Calculated properties

According to scalar-relativistic LDA, an isolated Br⁰–La⁰ atom pair (ΔE = E_pair − ΣE_atom, lowest electronic state identified) (remark: not checked against measurements) has an E_int at R = 0.7 Å of 935.5 eV, an E_int at R = 0.8 Å of 561.9 eV, an E_int at R = 0.9 Å of 354.5 eV, an E_int at R = 1 Å of 233.8 eV, an E_int at R = 1.1 Å of 158.1 eV and an E_int at R = 1.2 Å of 108.1 eV.
At the scalar-relativistic PBE0 level, an isolated Cr⁰–Tl⁰ atom pair (ΔE = E_pair − ΣE_atom, lowest electronic state identified) (remark: not checked against measurements; lacks spin-orbit coupling, which matters here) shows an E_int at R = 1.6 Å of 16.93 eV, an E_int at R = 1.8 Å of 7.307 eV, an E_int at R = 2 Å of 2.876 eV, an E_int at R = 2.2 Å of 0.800 eV, an E_int at R = 2.4 Å of -0.297 eV and an E_int at R = 2.6 Å of -0.778 eV.
At the scalar-relativistic r2SCAN level, an isolated pair of neutral Pd and Cd atoms (lowest electronic state found, relative to the separate atoms) (remark: not checked against measurements) shows an E_int at R = 2.4 Å of -1.178 eV.
At the scalar-relativistic ωB97M-V level, an isolated Ne⁰–Sc⁰ atom pair (ΔE = E_pair − ΣE_atom, lowest electronic state identified) (remark: not checked against measurements) shows an E_int at R = 0.125 Å of 10499.6 eV, an E_int at R = 0.15 Å of 7673.6 eV, an E_int at R = 0.2 Å of 4434.3 eV, an E_int at R = 0.25 Å of 2771.2 eV, an E_int at R = 0.3 Å of 1853.7 eV and an E_int at R = 0.35 Å of 1314.1 eV.